{"formula": "TaLaCa2O6", "sg": "No. 12", "xc": "DFT-HSE06", "mean distance from the Ca site to its 5 nearest neighbours [Å]": 2.393}